In2Ni6N (Fm-3m, cubic), Sn replacing In (Sn_In), site fraction 1/8; SOGGA; density of states within about 0.4 eV of the Fermi energy 0.620 states/eV per atom
Au8Pd4Ca (C2/m, monoclinic), neutral antisite Ca on the Pd sublattice (Ca_Pd), supercell size: 26 atoms; HSEsol; density of states within about 0.4 eV of the Fermi energy 0.280 states/eV per atom